DFT results

## Al₉Cu₂Pt₄ (#2), point defect Li_Cu, 1/4 substitution
DFT (r2SCAN) results
lattice constant a: 4.215 Å
lattice constant b: 6.651 Å
lattice constant c: 8.828 Å
mean distance from the doped site to its 11 nearest neighbours: 2.657 Å
change in volume per atom: 0.591 %

## Cu6InSn (P-6m2)
DFT (r2SCAN) results
lattice constant a: 5.500 Å
lattice constant c: 4.263 Å
density: 9.144 g/cm³
mean distance to the nearest neighbour: 2.603 Å
shortest distance between two atoms: 2.562 Å

## IrMoV₂ (#225), point defect Sn_V, 1/16 substitution
DFT (r2SCAN) results
lattice constant a: 6.088 Å
mean distance from the doped site to its 8 nearest neighbours: 2.706 Å
change in volume per atom: 1.505 %

## Pd3Au7 (C2/m)
DFT (r2SCAN) results
lattice constant a: 14.58 Å
lattice constant b: 4.080 Å
lattice constant c: 5.732 Å
β of the conventional cell: 102.0 °

## TaVO5 (Pmc21)
DFT (PBEsol) results
lattice constant a: 3.417 Å
lattice constant b: 5.426 Å
lattice constant c: 11.78 Å

## Ni₂Zr₂Si₃ (#11)
DFT (r2SCAN) results
lattice constant a: 3.863 Å
lattice constant b: 6.412 Å
lattice constant c: 8.505 Å

## Al₃Ga₅P₆As₂ (#8), point defect Zn_Al (next to 3 As and 1 P), 1/6 substitution
DFT (r2SCAN) results
lattice constant a: 12.93 Å
lattice constant b: 3.866 Å
lattice constant c: 13.58 Å
mean distance from the doped site to its 4 nearest neighbours: 2.412 Å
change in volume per atom: -0.248 %

## HgZn3SeTe3 (P3m1), Sb substituting for Te (next to 1 Hg and 3 Zn), 1 in 12
DFT (r2SCAN) results
lattice constant a: 4.287 Å
lattice constant c: 14.34 Å
mean distance from the doped site to its 4 nearest neighbours: 2.592 Å
change in volume per atom: -0.650 %

## hafnon (HfSiO₄), point defect Ru_Hf, 1/8 substitution
DFT (r2SCAN) results
lattice constant a: 6.548 Å
lattice constant c: 6.005 Å
mean distance from the doped site to its 8 nearest neighbours: 2.213 Å
change in volume per atom: -0.470 %

## CuY₂S (#11)
DFT (r2SCAN) results
lattice constant a: 3.894 Å
lattice constant b: 3.932 Å
lattice constant c: 11.43 Å
density: 5.263 g/cm³
mean distance to the nearest neighbour: 2.707 Å
mean distance from Cu to its 2 nearest neighbours: 2.569 Å

## Al₂RhLa, slab cut parallel to the (001) plane, approximately 11 Å thick, indexed in the unit cell of the ordered structure
DFT (PBEsol) results
lattice constant a: 4.272 Å
lattice constant b: 10.21 Å
mean distance to the nearest neighbour: 2.580 Å
height between the outermost atoms: 9.732 Å

## B1 NdP, point defect Ca_Nd, 1/16 substitution
DFT (PBEsol) results
lattice constant a: 5.763 Å
mean distance from the doped site to its 6 nearest neighbours: 2.937 Å
change in volume per atom: -0.601 %

## Ga₄InAgTe₈ (#5), point defect As_Te (site 1 of 4), with 6.25% arsenic
DFT (r2SCAN) results
lattice constant a: 8.660 Å
lattice constant b: 11.87 Å
lattice constant c: 8.634 Å
mean distance from the doped site to its 3 nearest neighbours: 2.508 Å
change in volume per atom: -2.314 %

## CuF3 (P6322), Zn substituting for Cu, 1 in 6
DFT (r2SCAN) results
lattice constant a: 4.696 Å
lattice constant c: 4.437 Å
mean distance from the doped site to its 6 nearest neighbours: 1.948 Å
change in volume per atom: -0.171 %

## D019 MoCo3 (P63/mmc), Zn substituting for Co, 1 in 18
DFT (r2SCAN) results
remark: doubtful
lattice constant a: 5.091 Å
lattice constant c: 4.126 Å
mean distance from the doped site to its 12 nearest neighbours: 2.566 Å
change in volume per atom: 1.764 %

## Hf₅S₃Se₇ (#156)
r2SCAN+D3(BJ) results
lattice constant a: 3.705 Å
lattice constant c: 30.51 Å

## CuGaSnSe4 (I-4)
DFT (r2SCAN) results
lattice constant a: 5.609 Å
lattice constant c: 11.19 Å

## Au₅Pd₅Mg₂ (#12)
DFT (r2SCAN) results
lattice constant a: 12.04 Å
lattice constant b: 4.028 Å
lattice constant c: 8.912 Å
density: 13.42 g/cm³
mean distance to the nearest neighbour: 2.807 Å
β of the conventional cell: 116.3 °

## Ti₃TaSi₂Ge₂ (#25)
DFT (r2SCAN) results
lattice constant a: 3.632 Å
lattice constant b: 4.549 Å
lattice constant c: 7.495 Å

## CdKAs (#129)
hybrid DFT (HSE06) results
lattice constant a: 4.580 Å
lattice constant c: 7.960 Å
density: 4.504 g/cm³
mean distance to the nearest neighbour: 3.020 Å
shortest distance between two atoms: 2.811 Å

## NaSO₂Br (#11)
DFT (PBEsol) results
lattice constant a: 5.505 Å
lattice constant b: 5.678 Å
lattice constant c: 6.844 Å
density: 2.659 g/cm³
mean distance to the nearest neighbour: 1.897 Å
β of the conventional cell: 102.9 °

## Ga₂NiRuLa (#129)
DFT (r2SCAN) results
lattice constant a: 4.408 Å
lattice constant c: 9.346 Å

## PdCsO₆I (#149)
DFT (r2SCAN) results
lattice constant a: 5.159 Å
lattice constant c: 6.863 Å

## MnCo3Ga4 (P4/mmm)
DFT (PBEsol) results
lattice constant a: 2.789 Å
lattice constant c: 12.10 Å